Simulation summary

[MACE-MPA-0 (machine-learned potential)] tetragonal Al4 Cd1 Ga2 La1 (P4/mmm) (remark: doubtful: it relaxed to a cell whose proportions differ from the given one's by over 8%): VRH shear modulus G = 23.23 GPa, E_Hill = 62.67 GPa, elastic constant C11 = 100.9 GPa, elastic constant C12 = 39.43 GPa, elastic constant C13 = 65.33 GPa, elastic constant C33 = 79.98 GPa